According to r²SCAN, SrF2 in Fm-3m, #225 (fluorite-type structure, in tension along [100], other stresses relaxed) has an ε_trans along [010] at ε_axial = +15% of -3.2 %.

According to r²SCAN+rVV10, AlN(10-10) whose top Al and N atoms carry one OH and one H respectively, after adsorbing 8.6 HCl per nm² (0.93 nm² cell) (remark: a rebuilt layer, which a real surface needn't reach; from a provisional projection; the starting surface has a lower form) has a back-bond strength as mean ICOHP before modification, Al–N bonds that stay intact at surface Al bonding to 1 added Cl of -5.44 eV and a final-state average ICOHP of the unbroken back bonds to N of surface Al atoms having 1 added Cl neighbours of -5.56 eV.

According to ωB97X-D3(BJ), the reaction of WH3Cl3 with H2 to form WH4Cl2 and HCl in the gas phase has a reacting W-Cl bond length in reactant 1 of 2.26 angstrom, a first-reactant Mayer bond order for the W–Cl bond that undergoes reaction of 1.15, an atomic charge of W in the first reactant from Hirshfeld population analysis of 0.44 e, a bond length r(H–H) for the reacting bond of reactant 2 of 0.76 angstrom and an order of the reacting hydrogen-hydrogen bond in the second reactant from Mayer analysis of 1.00.

At the HSE06 on r²SCAN geometries level, an In atom (bonded to 4 O; to 5 O without the defect; 2.76 Å from the defect) at interstitial H (charge +1; as a hydroxyl; nearest metals In at 2.6 Å, In at 2.6 Å, Zn at 2.7 Å, In at 2.8 Å and In at 3.3 Å) in a-In–Ga–Zn–O with cation ratio In:Ga:Zn = 10:1:1 (remark: such values missed their lab check, which had only other elements; a learned potential made the glass) shows a ¹¹⁵In NMR quadrupolar coupling parameter C_Q of -284 MHz.

According to optB86b-vdW on r²SCAN geometries, chromium diffusion via vacancies in RhSi in Pnma, #62 (on Rh's site, paired with a vacancy of Rh, axes b < a < c, rich limits set by the pure elements or spontaneous vacancies, ignoring other compounds) (remark: the same calculation in r2SCAN missed its lab check; an upper bound; diffusion in real samples may be far faster) has an activation energy of diffusion with equilibrium vacancies, Rh-rich of 5.37 eV and an activation energy of diffusion with equilibrium vacancies, Si-rich of 3.80 eV.

At the r²SCAN+rVV10 level, a 4-atom Mg cluster on Si(100)-(2×1), with one H on each dimer atom (lowest heaped or upright form) shows a closest Mg···Mg contact within the cluster of 2.94 angstrom, a shortest bond length to surface H of 2.37 angstrom, a Bader net charge on the supported cluster (positive = electron-deficient) of 2.47 e, a net Hirshfeld spin moment of the cluster of 0.0 μB and an E_adh, frozen free-cluster reference (positive = bound) of 1.42 eV.

According to r²SCAN, a complex of a missing carbon atom and a substitutional fluorine impurity at the carbon site in 4H-SiC (on the hexagonal site of C and the quasi-cubic site of C, net spin 1 μB at charge +2 and 0 μB at charge +1, in a metastable form at charge +2) (remark: it has rearranged away from the named sites; such energies were too low in their lab check) has a vertical PL energy, conduction band electron captured by the defect at q = +2 of 1.67 eV and a vertical photoionization energy for hole emission from charge state +2 of 0.93 eV.

At the PBEsol level, a symmetric Σ9 (221)[1-10] tilt boundary with Mg-for-Ni substitution in NiAl (CsCl prototype) (1.35 solute atoms per nm²) (remark: not checked against measurements; a lower structure may exist) shows a ΔE_seg, most stable site, referenced to the like site in bulk NiAl (negative for binding) of -0.62 eV.

According to r²SCAN, an O atom (bonded to 1 Ga and 3 Zn; 3.58 Å from the defect) at interstitial H (charge -1; as H on metal; nearest metals Zn at 1.7 Å, In at 1.9 Å, In at 2.7 Å, In at 3.3 Å and Ga at 3.3 Å) in a-In–Ga–Zn–O with cation ratio In:Ga:Zn = 5:1:3 (remark: such values missed their lab check; a learned potential made the glass; usually not the lowest form at this charge; the sign means little, as η is near 1) has a NQCC C_Q for ¹⁷O of 2.80 MHz and a η_Q of 0.91.

According to rev-vdW-DF2, the band of the O-H stretch of hydrogen-bonded OH bonded to Ga and In (the lower in wavenumber of 2 such; one mode per cell) at the reacting site after the step O-H* + MoO2Cl2 → O-MoO2Cl* + HCl on amorphous InGaZnO4 with 6.9 OH/nm² (1.2 nm² cell) (remark: one small patch, and a learned potential made the glass; the product may have lower forms) has a mean bond distance of the stretching bonds of 1.001 angstrom.

According to RPBE//rev-vdW-DF2, SiH3Cl adsorbed on the CO-precovered (8.6 nm⁻²), Ni/Si-terminated NiSi(111) surface (1.16 nm² cell) (remark: the same calculation in rev-vdW-DF2 missed its lab check on clean surfaces; the surface itself rearranges) has a binding energy to the surface (negative if bound) of 0.39 eV and a change in adsorbate binding energy from the clean surface (positive = weakened, negative = strengthened) of 0.21 eV.

According to r²SCAN-D4//ωB97X-D3(BJ), the gas-phase insertion SiH(CH3)3 + SiCl2 → CH3Si(CH3)2SiHCl2 (remark: the same calculation in ωB97M-V missed its lab check on activation energies) has an enthalpy barrier at 298 K with respect to the free reactants on the singlet potential energy surface of 25.4 kJ mol⁻¹.

According to binary-encounter-Bethe (BEB) theory on G0W0 levels//ωB97X-D3(BJ), gaseous Ir(hfac)(CO) (name: carbonyl(hexafluoroacetylacetonato)iridium) (remark: not checked against measurements) has a total EI cross section (70 eV) of 26.8 Å², a total EI cross section (100 eV) of 27.7 Å², a total EI cross section (200 eV) of 24.2 Å², a total EI cross section (500 eV) of 15.4 Å² and a total EI cross section (1000 eV) of 9.65 Å².

At the LAK ΔSCF on r²SCAN geometries level, an O atom (of a hydroxyl; neighbours In at 2.17 Å (which has 6 O), In at 2.21 Å (6 O), In at 2.63 Å (5 O); H at 0.972 Å; 0.97 Å from the defect) at an O vacancy with two H 2.2 and 4.7 Å away (charge +2; as one H on metal and a hydroxyl; the missing O was bonded to 2 In, 1 Ga and 1 Zn; the metals nearest to the vacant site are Zn at 2.0 Å, Ga at 2.1 Å, In at 2.5 Å, In at 2.9 Å and Ga at 3.2 Å) in a-In–Ga–Zn–O with cation ratio In:Ga:Zn = 1:2:1 (remark: a learned potential made the glass; without the cell's charged background, about 0.2 eV higher per unit of positive charge) shows an O 1s binding energy relative to the average for oxygen in the defect-free film of 1.58 eV.

According to rev-vdW-DF2, NH2 on the (321) surface of molybdenum precovered with 12.6 NH species per nm² (1.11 nm² cell) (remark: this method missed its lab check on clean surfaces) has a formation energy relative to NH3(g) and H2(g) of -1.58 eV and a change in adsorbate binding energy from the clean surface (positive = weakened, negative = strengthened) of 0.15 eV.

At the r²SCAN with semicore states level, a Zn atom (bonded to 4 O at 1.88 to 2.09 Å) in amorphous In-Ga-Zn oxide (In:Ga:Zn = 2:1:3) (defect-free, quenched sample 7) (remark: such values missed their lab check; a learned potential made the glass; the sign means little, as η is near 1) shows a ⁶⁷Zn quadrupolar coupling constant C_Q of -23.9 MHz.

At the r²SCAN level, a complex of a missing hafnium atom and a substitutional fluorine impurity at the oxygen site in HfSiO4 in I41/amd, #141 (charge -1, C1 symmetry, local vibrational mode: the 3rd highest of 3 found about its light atoms, in a phonon gap) (remark: its lab check passed, but had no case like this; may lie within the host's longitudinal optical band) shows a vibrational frequency in the harmonic approximation of 715 cm-1 and a harmonic frequency ω with the defect oxygen atom labeled as ¹⁸O instead of ¹⁶O of 707 cm-1.

According to optB88-vdW//rev-vdW-DF2, the reaction Mo(CO)6* → Mo(CO)5* + CO* on Si-terminated tetragonal MoSi2(112) precovered with 4.8 H per nm² (1.65 nm² cell) (remark: the same calculation in rev-vdW-DF2 missed its lab check on clean surfaces' barriers; it binds differently on the clean surface) has a ΔΔE_TS (covered − clean, each vs. gas phase) of 0.04 eV.

At the r²SCAN on HSE06 geometries level, a substitutional zirconium impurity at the hafnium site in ferroelectric orthorhombic HfO2 (charge -1, spin 1/2, about C1 symmetry, nucleus: O with 3 Hf at 2.03 to 2.16 Å, 3.54 Å from the atom with the most spin) (remark: the electron may be partly the host's own) shows an eQV_zz/h at the ¹⁷O nucleus of 1.68 MHz and a spin density integrated over the atom's Voronoi cell of 0.054 electrons.

At the optB88-vdW//rev-vdW-DF2 level, the adsorbed Ta(CH3)2(NH)Cl species on the N-terminated (10-11) facet of ε-phase TaN (remark: the same calculation in rev-vdW-DF2 missed its lab check; some starts fell apart, so it may be short-lived) shows a formation energy w.r.t. Ta(s) + CH4(g) + HCl(g) + NH3(g) + H2(g) of -3.84 eV.

According to rev-vdW-DF2, HCN adsorbed on Al/Sc-terminated Al3Sc(111) precovered with 12.1 N per nm² (1.16 nm² cell) (remark: this method missed its lab check on clean surfaces; the surface itself rearranges; the layer has a lower arrangement that the search missed; may include a further rebuilding of the surface) has a binding energy to the surface (negative if bound) of -3.17 eV and a change in adsorbate binding energy from the clean surface (positive = weakened, negative = strengthened) of -1.43 eV.

According to HSE06 on r²SCAN geometries, an O atom (bonded to 3 In; 3.94 Å from the defect) at interstitial H (charge +1; as a hydroxyl; nearest metals Ga at 2.5 Å, In at 2.6 Å, In at 2.9 Å, In at 3.0 Å and In at 3.1 Å) in amorphous In-Ga-O with In:Ga = 3:1 (remark: such values missed their lab check; a learned potential made the glass) has a NQCC C_Q for ¹⁷O of 5.08 MHz.

According to r²SCAN+rVV10, the etch step (*Ge)2GeBr2 + Br(g) → (*Ge)GeBr3 + *Ge• (Br• breaking the Ge-Ge back bond; once the site has reacted with 1 Br2) on Ge(100)-(2×1), with one Br on each dimer atom (1.28 nm² cell) (remark: includes the strain of a crowded layer; its electronic state is in doubt; one ligand starts as a bridge to another atom; other bonds change too; without the halogen atom's spin-orbit coupling) has a zero-point vibrational energy correction to the TS energy, with separated reactants as the zero of energy of 0.00 eV.

At the rev-vdW-DF2 level, the conversion of adsorbed Al(CH3)2Cl2 and adsorbed NiCl into adsorbed Al(CH3)Cl2 and adsorbed Ni(CH3)Cl on Al-terminated Ni2Al3(10-11) (remark: this method missed its lab check; the saddle is only one stage's, and another may be higher; DFT didn't follow the whole path) shows a reaction barrier referenced to the separately adsorbed reactants of 0.34 eV.

At the r²SCAN level, an O atom (bonded to 2 In and 1 Ga; 2.45 Å from the defect) at interstitial H (charge -1; as H on metal; nearest metals In at 1.9 Å, In at 2.3 Å, Ga at 3.0 Å, Ga at 3.1 Å and In at 3.2 Å) in amorphous In-Ga-O with In:Ga = 2:1 (remark: not checked against measurements; a learned potential made the glass; usually not the lowest form at this charge; without the cell's charged background, about 0.2 eV higher per unit of positive charge; with the core hole its sign may differ) shows an initial-state O 1s core-level binding energy shift relative to the O average in the defect-free film of -0.36 eV and an initial-state contribution to the O 1s binding energy shift, referenced to the same atom with no defect present of -0.41 eV.

At the r²SCAN ΔSCF level, a Ga atom (with a share of the trapped electrons; neighbours O at 1.83, 1.85 and 1.88 Å; nearest metal Zn at 2.70 Å; 1.62 Å from the defect) at an O vacancy (charge 0; the missing O was bonded to 1 Ga and 2 Zn; nearest metals Zn at 1.6 Å, Zn at 1.6 Å, Ga at 1.6 Å, Zn at 3.3 Å and Zn at 3.4 Å) in amorphous Ga-Zn-O with Ga:Zn = 1:2 (remark: not checked against measurements; a learned potential made the glass) shows a Ga 2p binding energy relative to the average for gallium in the defect-free film of -0.57 eV.

At the LAK on r²SCAN geometries level, a Ga atom (bonded to 4 O; 3.80 Å from the defect) at an O vacancy with one H 3.4 Å away (charge -1; as H on metal; the missing O was bonded to 1 Ga and 3 Zn; the metals nearest to the vacant site are Zn at 1.5 Å, Ga at 1.6 Å, Zn at 2.8 Å, Zn at 3.3 Å and Zn at 3.4 Å) in a-In–Ga–Zn–O with cation ratio In:Ga:Zn = 1:1:2 (remark: such values missed their lab check; a learned potential made the glass; metals trap two of the electrons, and in HSE06 such forms are almost never as stable as charge +1) shows a nuclear quadrupole coupling constant C_Q of ⁷¹Ga of 19.9 MHz.

At the HSE06 on r²SCAN geometries level, an O atom (bonded to 4 In; 3.27 Å from the defect) at an O vacancy (charge 0; the missing O was bonded to 4 In; nearest metals In at 1.9 Å, In at 2.1 Å, In at 2.3 Å, In at 2.8 Å and In at 3.9 Å) in non-crystalline In2O3 (remark: such values missed their lab check; a learned potential made the glass; the structure isn't a minimum in HSE06; it may ionize in a larger cell) shows a NQCC C_Q for ¹⁷O of -2.51 MHz.

At the HSE06 on r²SCAN geometries level, an O atom (bonded to 2 In and 1 Ga; 3.52 Å from the defect) at interstitial H (charge -1; as a hydroxyl; nearest metals Ga at 2.5 Å, Ga at 2.6 Å, In at 2.8 Å, Ga at 2.8 Å and Ga at 3.6 Å) in amorphous In-Ga-Zn oxide (In:Ga:Zn = 1:4:1) (remark: such values missed their lab check; a learned potential made the glass; metals trap two of the electrons, and in HSE06 such forms are almost never as stable as charge +1) shows a NQCC C_Q for ¹⁷O of 5.13 MHz.

According to PBE0-D3(BJ) on r²SCAN+rVV10 geometries, the reaction Si-O + CH3OH → Si-OCH3 + H-O of one molecule with one Si-O bond in a-SiO2 with OH:Si = 1:6 (Si36O75H6 cell) (at one 1.62 Å bond picked as typical, with the attacked Si bonded to 4 O, and the leaving O to 2 Si at an angle of 128° to the bond) (remark: barely checked against measurements; the glass is a bond-switching model; probably about 0.2 eV too low, to judge by coupled cluster on molecules; the highest of 2 saddles; a higher saddle may lie on the way) has a saddle-point energy (isolated molecule + pristine glass taken as zero) of 1.64 eV and a reaction barrier measured from the molecule's most stable state beside the bond of 1.69 eV.

According to transition-state theory on RPBE//r²SCAN+rVV10, the reaction ZnEt* → Zn* + Et* (further dissociation; following ZnEt2 → ZnEt* + Et*; the grafted Zn is bonded to three Pt of the surface) on adsorbate-free Pt(111) (1.07 nm² cell) (remark: not checked against measurements; its electronic state is in doubt) has a log10 of the rate constant in s⁻¹ at 100 °C of -1.6, a log10 of the rate constant in s⁻¹ at 200 °C of 1.3, a log10 of the rate constant in s⁻¹ at 300 °C of 3.2 and a log10 of the rate constant in s⁻¹ at 400 °C of 4.5.

At the PBEsol on rescaled r²SCAN geometries level, a freestanding NW (wire axis ∥ [2-1-10], D = 0.47 nm) of Cu2Al3 in P-3m1, #164 (5 atoms per repeat, as Al3Cu2) (remark: run without spin, though it may be magnetic) shows an electronic density of states at the Fermi energy, N(E_F) of 1.05 states/(eV atom).